Calculated properties

[r2SCAN+rVV10] monoclinic C9H6BrClO (P2_1/c): average Bader volume of C = 9.5 Å^3, average Bader volume of H = 6.1 Å^3, average Bader volume of O = 18.3 Å^3, average Bader volume of Br = 35.1 Å^3, average Bader volume of Cl = 30.3 Å^3